DFT results

The recoil ejection of Si(CH3) from the surface of CH<sub>3</sub>-functionalized amorphous SiO<sub>2</sub> (4.1 Si-CH<sub>3</sub> per nm²) (kick along the outward normal to the group Si(CH3) as a whole, which has 3 Si-O bonds to the surface and whose Si lies 2.25 Å below the highest atom, 1.45 nm² cell at 0 K) was studied in r2SCAN (remark: a learned potential made the glass), where its mean d_Si-O to the surface prior to the kick equals 1.65 Å, its intra-group Si-C bond length in the unkicked structure equals 1.85 Å, its mean d_C-H within the group before the kick equals 1.09 Å, its pre-recoil total Bader charge of the fragment equals 2.43 e, its q(Si) of the kicked atom (Bader partitioning, before recoil) equals 3.09 e and its avg. Bader charge (bonded O neighbors, pre-kick) equals -1.62 e.